Calculations on Au3In5Sn3Sb (Amm2, No. 38) ((001) in-plane biaxial strain of +1.5%, no out-of-plane cell relaxation) with PBE yield an average DOS within approximately ±0.4 eV of the Fermi level of 0.437 states/eV per atom.

Calculations on PtSi (Pnma, No. 62) (lattice fixed to that of TiSi) with LDA yield an average DOS within approximately ±0.4 eV of the Fermi level of 0.481 states/eV per atom.

Calculations on Ta3TiSi8 (C222, No. 21) with r2SCAN yield an average DOS within approximately ±0.4 eV of the Fermi level of 0.281 states/eV per atom.

Calculations on thiospinel CuTi2S4 (Fd-3m, No. 227) (under biaxial strain of +2% in the (001) plane) with PBE (remark: doubtful) yield an average DOS within approximately ±0.4 eV of the Fermi level of 0.489 states/eV per atom.

With r2SCAN, we obtain for TaNbVN3 (Pm, No. 6) (under biaxial strain of -2.4% in the (100) plane) an average DOS within approximately ±0.4 eV of the Fermi level of 0.119 states/eV per atom, an E_strain of 30.37 meV atom⁻¹ and an average in-plane stress (σxx + σyy)/2 (tensile > 0) of -20.46 GPa.

Calculations on Sb (I41/amd, No. 141) with LDA yield an average DOS within approximately ±0.4 eV of the Fermi level of 0.532 states/eV per atom.

Calculations on ZrMo2ReS8 (P3m1, No. 156) (under biaxial strain of -2.4% in the (0001) plane) with PBE+D3(BJ) yield an average DOS within approximately ±0.4 eV of the Fermi level of 0.320 states/eV per atom, an E_strain of 15.50 meV atom⁻¹ and an average in-plane stress (σxx + σyy)/2 (tensile > 0) of -5.016 GPa.

With PW91, we obtain for RuCo11 (Pmm2, No. 25) an average DOS within approximately ±0.4 eV of the Fermi level of 1.180 states/eV per atom, a spin polarization ratio near the Fermi energy of -31.04 % and a largest local spin magnetic moment μ_spin of 1.617 μ_B.

With PBEsol, we obtain for HfZrTi4N6 (C2/m) (+1.6% uniaxial strain along [001]) an average DOS within approximately ±0.4 eV of the Fermi level of 0.373 states/eV per atom, an E_strain of 3.296 meV atom⁻¹ and an axial stress under uniaxial loading (tensile positive) of 6.443 GPa.

Calculations on Ti2Pd2GeSi (Pmn21, No. 31) (lattice fixed to that of Ti2Ni2GeSi) with vdW-DF-C09 (remark: doubtful: the average over energy may be far from the value at the Fermi level itself, and can even change the other way) yield an average DOS within approximately ±0.4 eV of the Fermi level of 0.377 states/eV per atom.

Calculations on TiTaNbCo9 (P4mm, No. 99) with PBEsol yield an average DOS within approximately ±0.4 eV of the Fermi level of 1.149 states/eV per atom.

With r²SCAN+rVV10, we obtain for Ti4S6TeSe (Pm, No. 6) an average DOS within approximately ±0.4 eV of the Fermi level of 0.241 states/eV per atom.